Cu$_4$Y$_2$P$_5$ [I4/mmm] by DFT (r2SCAN) -> ε$_1$ at 633 nm 1.7, imaginary dielectric function ε$_2$(633 nm) 11
Sn$_2$AuMn [P$\bar{3}$m1] by DFT (r2SCAN) -> ε$_1$ at 633 nm -16, imaginary dielectric function ε$_2$(633 nm) 26
MoTa$_3$ [Cmmm] by DFT (r2SCAN) -> ε$_1$ at 633 nm -2.0, imaginary dielectric function ε$_2$(633 nm) 15
Np$_3$Se$_4$ [I$\bar{4}$3d] by DFT (r2SCAN) -> ε$_1$ at 633 nm 6.5, imaginary dielectric function ε$_2$(633 nm) 6.4
ZnPt$_6$Y [P4/mmm] by DFT (r2SCAN) -> ε$_1$ at 633 nm 6.0, imaginary dielectric function ε$_2$(633 nm) 21
La2NiZn3Ge4 [P-4m2] by DFT (r2SCAN) -> ε$_1$ at 633 nm -4.6, imaginary dielectric function ε$_2$(633 nm) 23
BeRuTa [P$\bar{6}$2m] by DFT (r2SCAN) -> ε$_1$ at 633 nm 20, imaginary dielectric function ε$_2$(633 nm) 31
CuIr$_2$Rh [P4mm] by DFT (r2SCAN) -> ε$_1$ at 633 nm -25, imaginary dielectric function ε$_2$(633 nm) 35
Ga$_4$InPt$_3$Ba$_2$ [P$\bar{4}$m2] by DFT (r2SCAN) -> ε$_1$ at 633 nm -5.7, imaginary dielectric function ε$_2$(633 nm) 16
TiNiZn [Cmcm] by DFT (r2SCAN) -> ε$_1$ at 633 nm -0.56, imaginary dielectric function ε$_2$(633 nm) 26
Al$_2$InRh$_3$ [P4/mmm] by DFT (r2SCAN) -> ε$_1$ at 633 nm 0.47, imaginary dielectric function ε$_2$(633 nm) 17
CuPtNb [P$\bar{6}$m2] by DFT (r2SCAN) -> ε$_1$ at 633 nm 3.0, imaginary dielectric function ε$_2$(633 nm) 19
Ga$_3$Ca$_3$Ge$_2$ [Cmcm] by DFT (r2SCAN) -> ε$_1$ at 633 nm 8.7, imaginary dielectric function ε$_2$(633 nm) 17
Pd$_6$B [Fddd] by DFT (r2SCAN) -> ε$_1$ at 633 nm -8.7, imaginary dielectric function ε$_2$(633 nm) 18
SnHfMg$_2$ [P4/mmm] by DFT (r2SCAN) -> ε$_1$ at 633 nm 0.55, imaginary dielectric function ε$_2$(633 nm) 17
Al$_9$NiBa [P6$_3$/mmc] by DFT (r2SCAN) -> ε$_1$ at 633 nm -8.6, imaginary dielectric function ε$_2$(633 nm) 35
LaSc2Te4 [Cmcm] by r2SCAN+rVV10 -> ε$_1$ at 633 nm 12, imaginary dielectric function ε$_2$(633 nm) 2.4
In$_2$Cd$_2$PtIrLi$_2$ [P$\bar{4}$m2] by DFT (r2SCAN) -> ε$_1$ at 633 nm -7.9, imaginary dielectric function ε$_2$(633 nm) 7.2
YCdZn [P-62m] by DFT (r2SCAN) -> ε$_1$ at 633 nm -0.28, imaginary dielectric function ε$_2$(633 nm) 23
MgPd9Bi2 [P4/mmm] by DFT (r2SCAN) -> ε$_1$ at 633 nm -3.1, imaginary dielectric function ε$_2$(633 nm) 36
Y3Ir2Sn3 [Cmcm] by DFT (r2SCAN) -> ε$_1$ at 633 nm 2.7, imaginary dielectric function ε$_2$(633 nm) 13
Pd$_6$BaAs$_4$ [P$\bar{6}$m2] by DFT (r2SCAN) -> ε$_1$ at 633 nm -4.3, imaginary dielectric function ε$_2$(633 nm) 11
CuGa4 [Cmmm] by DFT (r2SCAN) -> ε$_1$ at 633 nm -26, imaginary dielectric function ε$_2$(633 nm) 33
Al$_6$Pd$_5$Rh [Cmmm] by DFT (r2SCAN) -> ε$_1$ at 633 nm -6.7, imaginary dielectric function ε$_2$(633 nm) 2.8